cubic In2O3, Cr(i) by r²SCAN with HSE06 band edges (remark: further charges may be stable) -> charge-state transition level (4+/3+) referenced to the VBM 0.32 eV, charge-state transition level (4+/3+) under the CBM 2.28 eV